## β-Si3N4(0001) with 6.0 NH2 and 6.0 NH per nm², C atom (in C13H17HfO; bonded to H, 2 C and Hf; one of 8 alike) of the adsorbed product of the step N-H* + Hf(MeCp)2Me(OMe) → N-Hf(MeCp)2(OMe)* + CH4, coverage 0.67 per nm²
HSE06 ΔSCF on r²SCAN+rVV10 geometries results
remark: not checked against measurements; the product may have lower forms
core-level C 1s binding-energy shift (relative to C bonded to H, 2 C and Hf in gaseous Hf(MeCp)2Me(OMe), a mean over 4 such atoms): -0.99 eV

## amorphous In-Zn oxide (In:Zn = 1:5), O atom (bonded to 4 Zn; 3.48 Å from the defect) at an O vacancy holding one H (charge +1; as H on metal; the missing O was bonded to 4 Zn; nearest metals Zn at 1.9 Å, Zn at 2.0 Å, Zn at 2.1 Å, Zn at 3.1 Å and Zn at 3.1 Å)
LAK on r²SCAN geometries results
remark: such values missed their lab check; a learned potential made the glass
quadrupole coupling C_Q of ¹⁷O: 1.47 MHz

## hafnon (HfSiO4), scandium incorporated on the hafnium sublattice, charge +1, spin 1, about C1 symmetry, nucleus: O with 1 Si at 1.71 Å, 1 Sc at 2.29 Å and 1 Hf at 2.40 Å, with the most spin
HSE06 results
remark: a lower, rearranged state exists
net p spin on the atom (in its PAW sphere): 0.639 electrons

## hexagonal La2O3, bismuth incorporated on the lanthanum sublattice, in the q = -2 charge state
r2SCAN results
remark: metastable, as the same atoms form a lower defect
Bader charge of La (mean over 2 atoms 3.8 Å from the defect's centre): 2.08 e
Bader charge of O (mean over 2 atoms 3.9 Å from the defect's centre): -1.37 e
Bader charge of La (mean over 2 atoms 4.1 Å from the defect's centre): 2.07 e
Bader charge of La (one atom 4.2 Å from the defect's centre): 2.06 e
Bader charge of La (mean over 2 atoms 4.6 Å from the defect's centre): 2.07 e

## α-cristobalite SiO2(101) with 4.9 single silanols per nm², N atom (in a molecule with no bond to the surface; bonded to 2 C and Zr; one of 4 alike) of intact adsorbed Zr(NEtMe)4, coverage 0.61 per nm²
r²SCAN+rVV10 results
remark: at best metastable, as a reacted form is lower
bond length N-C: 1.45 Å
bond length N-Zr: 2.06 Å
height above the adsorbate-free surface's top heavy atom: 5.1 Å

## interstitial hydrogen in amorphous SnO2
HISS results
remark: a learned potential made the glass; not checked against measurements
standard deviation over sites of the transition level (+1/-1, counting only the hydride at -1): 0.29 eV

## shorted FeCAP made of (111)-oriented Pca21 ZrO2 and Ru(0001) electrodes, 6 cation planes thick, hcp Ru strained to fit the film, abrupt single-domain model, polarization counted from cubic fluorite, with 1/2 O added and 1/2 H added for each outermost cation at its top interface, polarized away from the top interface, at the interface that the polarization points away from
r²SCAN+rVV10 results
remark: not checked against measurements
greatest height of the film's O beyond its outermost cations: 2.18 Å

## reaction Si(OSiH3)(OH)2-OH + HF + H3PO4 (aq, Si-O cleavage, SiO2 cluster model), extra explicit H2O: 3, etchant: 1 mol/L, preassociated, mechanism: associative
PBE0-D3(BJ)/SMD//B3LYP-D4 results
remark: this method missed its lab check; the change with temperature is unreliable
log10 of the Eyring rate per bond in s⁻¹ (80 °C, 1 mol/L of preassociated etchant): 2.9
log10 of the Eyring rate per bond in s⁻¹ (160 °C, 1 mol/L of preassociated etchant): 2.6

## wurtzite GaN with 8.33% Mg and 8.33% Ge on the cation sublattice, fully relaxed, one Ga40Mg4Ge4N48 SQS, uniform switching through the layered hexagonal (P6_3/mmc) structure
PBEsol results
remark: not checked against measurements
switching barrier: 411.7 meV per formula unit
energy of the reversed state relative to the start, with the dopants left in place: 1.9 meV per formula unit
spontaneous polarization (half the charge switched along c): 132.9 μC/cm²

## product complex (PC) for the ligand exchange RuHCl(CO)3(g) + SiH4(g) → RuH2(CO)3(g) + SiH3Cl(g), calculated as a singlet
PW6B95-D3(BJ)//ωB97X-D3(BJ) results
remark: not checked against measurements
enthalpy at 298 K relative to the separated reactants: -84.8 kJ/mol

## shorted FeCAP made of (001)-oriented Pca21 HfO2 and Mo(110) electrodes, ferroelectric thickness 10 cation layers, mismatch strain applied to the bcc Mo metal, abrupt junctions, one domain, P referred to centrosymmetric cubic fluorite
PBEsol with a finer k-mesh on r²SCAN+rVV10 geometries results
remark: the same calculation in HSE06 missed its lab check
electron barrier (interface that the polarization points away from): 1.65 eV
electron barrier (interface that the polarization points toward): 2.08 eV
hole barrier (interface that the polarization points away from): 2.74 eV
hole barrier (interface that the polarization points toward): 2.31 eV

## Cu (Fm-3m), Co impurity on the (111) surface, unreconstructed vicinal (332) surface, close-packed B-type steps (triangular microfacet), terrace width 11.7 Å, Co adatom in an fcc hollow site on the terrace, one per 7.6 Å of step length
PBEsol results
remark: not checked against measurements; on a coarse k-mesh
energy above its best site as an adatom on the terrace: 0.01 eV

## freestanding (111)-oriented nonpolar Pbcn HfO2 thin film with a thickness of 5 cation layers, reference cell for hkl: 4.9 × 5.7 × 5.2 Å, adsorbate loading per face: 1 HF per 48 Å²
one-shot HSE06 on r²SCAN+rVV10 orbitals and geometries results
remark: not checked against measurements; the bare film is only metastable; it may have no barrier to the lower form; only metastable
energy change from the bare film (per HF taken up, negative if favorable): -2.421 eV

## CuBr (110) surface, vacancy left by removing a top Cu atom (originally bonded to 3 Br) and 1 Br, 1.78 nm² supercell
r²SCAN+rVV10 results
remark: not checked against measurements; the whole slab distorted, so it may not be the real surface
change in energy once the other metal atoms can change sites: -0.13 eV

## amorphous gallium zinc oxide with an atomic Ga:Zn ratio of 1:2, O atom (bonded to 1 Ga and 2 Zn; 3.94 Å from the defect) at an O vacancy holding two H (charge 0; as two H on metals; the missing O was bonded to 1 Ga and 3 Zn; nearest metals Ga at 1.8 Å, Zn at 2.1 Å, Zn at 2.2 Å, Zn at 3.1 Å and Zn at 3.2 Å)
HSE06 on r²SCAN geometries results
remark: such values missed their lab check; a learned potential made the glass; includes a lasting rearrangement of the glass
quadrupole coupling C_Q of ¹⁷O: 4.32 MHz

## the first intermediate in the aqueous cleavage of the Si-N bond of Si(NH2)3-NH2 (a cluster model of silicon nitride) by F⁻, 6 further explicit waters, etchant at 1 mol/L, associative path; at this point: adduct
ωB97M-V/SMD//B3LYP-D4 results
Si-N Wiberg bond order (bond to the leaving group): 0.63
intrinsic atomic orbital charge on the central Si: 1.72 e
intrinsic atomic orbital charge on the leaving N: -1.00 e
Si-F Wiberg bond order (new bond): 0.35